First-principles data

a short-circuited IrO₂(100)/Hf₀.₅Zr₀.₅O₂(001)/IrO₂(100) capacitor with a polar Pca2_1 film and O-terminated electrodes (8 cation planes thick, ordered alloy, rutile IrO2 strained to fit the film, abrupt single-domain model, polarization counted from cubic fluorite, with 1/2 O added and 1/2 H added for each outermost cation at its top interface, polarized away from the top interface) was studied in r2SCAN+rVV10 (remark: not checked against measurements; the reference film became distorted at an interface), where its n-type Schottky barrier shift at the top interface with respect to the stoichiometric case equals 0.23 eV. Within HSE06-D3(BJ)//r2SCAN+rVV10 with a CCSD(T) cluster correction, the etch step (*O)2SiF2 + HCOOH(g) → (*O)SiF2(OCHO) + *OH (HCOOH breaking the Si-O back bond; once the site has reacted with 1 HF) on α-cristobalite SiO₂(101) surface with 4.9 single silanols/nm² (1.63 nm² cell) (remark: r2SCAN+rVV10 missed its lab check on barriers; a higher saddle may lie on the way) is found to have a forward barrier from the adsorbed state of 1.01 eV, an E_TS (relative to separated reactants) of 0.37 eV and a reverse barrier height of 0.23 eV. Within binary-encounter-Bethe (BEB) theory on Hartree-Fock orbitals with an ωB97M-V threshold, gaseous WBr5 (name: tungsten pentabromide) (remark: not checked against measurements; its ionization threshold is unsure) is found to have an electron-impact ionisation rate coefficient for Maxwellian electrons at kT = 2 eV of 6.2e-16 m³/s and an electron-impact ionisation rate coefficient for Maxwellian electrons at kT = 3 eV of 5.3e-15 m³/s. Within DFT (r2SCAN), the bound Cl–vacancy pair, with the vacancy on the Si site, in TiSi₂ in Cmcm (the lowest of the inequivalent Si sites, Cl next to 4 Ti and 8 Si) is found to have a shortest Cl-Ti interatomic distance of 2.58 Å, a shortest Cl-Si interatomic distance of 2.67 Å and a Cl–vacancy distance (vacancy on the nearest ideal Si site) of 0.11 Å. aqueous Si-Cl hydrolysis on post-halogen-etch Si (Si(SiH₃)₃-Cl cluster) with H₃O⁺ as the acid (1 further explicit water, etchant at 1 mol/L, direct path with no adduct) was studied in PBE0-D3(BJ)/SMD//B3LYP-D4 (remark: this method missed its lab check; no saddle was found, so a constrained structure stands in for it; with so few waters the separated reactants lie too high, so the etchant seems too reactive), where its Gibbs energy of activation Δ‡G at 25 °C referenced to the separated reactants (Si–O bond making, Si–Cl bond breaking) equals 120.1 kJ/mol. zinc blende AlN with Mg on 12.5% of the cation sites and Hf on 12.5% of the cation sites (stress-free, one quasi-random Al36Mg6Hf6N48 cell) was studied in r2SCAN+rVV10 (remark: not checked against measurements), where its energy difference from the wurtzite phase, E − E_wurtzite equals 114.2 meV per formula unit. A substitutional Mn dopant in carbon in Fd-3m, no. 227 (total magnetic moment 2 μB for q = +1 and 1 μB for q = 0) was studied in HISS (remark: such values missed their lab check), where its emission bandwidth at 0 K for electron capture by a center of charge +1 equals 0.19 eV and its PL FWHM (0 K, hole capture, initial charge 0) equals 0.19 eV. AlCl2 adsorbed on Rh(100) was studied in rev-vdW-DF2 (remark: this method missed its lab check; some starts fell apart, so it may be short-lived), where its ΔE_f (vs. Al(s), HCl(g), H₂(g)) equals -4.30 eV. Within r2SCAN+rVV10, a single Re adatom on Pt(111) is found to have a closest Pt separation at the energetically most favourable adsorption site of 2.32 Å, a h_ad at the global-minimum site (zero at the clean surface's outermost atom) of 1.50 Å, a Bader charge in the most favourable adsorption site of 0.74 e, a magnitude of the Hirshfeld atomic spin population N↑ − N↓ of the adatom at the minimum-energy site of 1.10 Bohr magnetons and an energy cost of moving from the fcc to the hcp hollow of 0.240 eV. Within RPBE-D3(0) on r2SCAN+rVV10 geometries, one H atom on suspended single-layer 1H-MoS₂ with one upper-face S replaced by O (where it lands from below) is found to have a total spin magnetic moment of 1 Bohr magnetons. Within DFT (r2SCAN), an O atom (bonded to 2 Ga and 1 Zn; 2.87 Å from the defect) at interstitial H (charge -1; as a hydroxyl; nearest metals Zn at 2.3 Å, Ga at 2.4 Å, Ga at 2.5 Å, Ga at 2.7 Å and Ga at 2.8 Å) in amorphous Ga-Zn oxide (Ga:Zn = 2:1) (remark: such values missed their lab check; a learned potential made the glass; metals trap two of the electrons; includes a lasting rearrangement of the glass) is found to have a ¹⁷O NMR quadrupolar coupling parameter C_Q of 5.10 MHz and an asymmetry parameter of the nuclear quadrupole interaction of 0.33. Within HSE06 on r2SCAN geometries, Ge_Si at the C-core 90° Shockley partial in the basal plane of SiC in P6₃mc (4H polytype, Burgers vector 1/3⟨1-100⟩, line along ⟨11-20⟩, glide plane (0001), core structure: glide set, with the single-period reconstruction, one defect per 12.3 Å of line) (remark: not checked against measurements) is found to have a most stable charge state at the dislocation core with the Fermi level at mid-gap of 0.00 e and a most stable charge state in the bulk with the Fermi level at mid-gap of 0.00 e. the N-for-O substitution in amorphous Ga-Zn oxide with 5 Ga to every 1 Zn (mean over sites) was studied in HISS (remark: a learned potential made the glass; not checked against measurements, and a related check on crystals missed; the sites that gave a value needn't be typical), where its ΔE for filling V_O with ½N₂ (q = +2 → -1, E_F = E_CBM, negative if favorable) equals -3.44 eV. The Ag-Mg pair (AgZn–MgZn) in ZnO (charge +1, spin 1, about C1 symmetry, nucleus: O with 3 Zn at 1.96 to 2.01 Å and 1 Ag at 2.08 Å, 2.08 Å from the atom with the most spin) was studied in r2SCAN on HSE06 geometries (remark: in a test radical the isotropic part was over 25% off the all-electron value), where its isotropic ¹⁷O HFCC equals -16.0 MHz and its electron–nuclear dipolar coupling constant T for ¹⁷O (A∥ = A_iso + 2T) equals -11.6 MHz. a free-standing (101) film of 6 cation layers cut from tetragonal (P42/nmc) ZrO2 (indexed on a 3.6 × 3.6 × 5.2 Å cell, bare, doped with 2 Sc for Zr and 1 O vacancy per 45 Å² cell, dopants in the outermost cation layer) was studied in r2SCAN+rVV10 (remark: not checked against measurements), where its E_sol, Sc from bixbyite Sc₂O₃, monoclinic ZrO₂ given off equals 0.009 eV per Sc and its dopant-induced shift in the vacuum-level step ΔE_vac (dopant side minus far side) equals -0.21 eV. The etch step Cl2(g) → Cl (on a further Ge) + Cl (on a further Ge), with the surface's Ge-Ge and Ge-Ge parted, and Ge-H formed (the first reaction of Cl2 near the Ge-Ge back bond of (*Ge)2GeCl2; once the site has reacted with 1 HCl) on slab of Ge(111) whose top-layer atoms are each capped with one H (1.25 nm² cell) was studied in r2SCAN+rVV10, where its ZPE correction to the activation energy from the adsorbed state equals -0.02 eV, its ZPE correction to the transition-state energy relative to the separated reactants equals -0.02 eV, its ZPE correction to E_ads (before reaction) equals 0 eV and its zero-point energy difference, product minus isolated reactants equals 0.00 eV.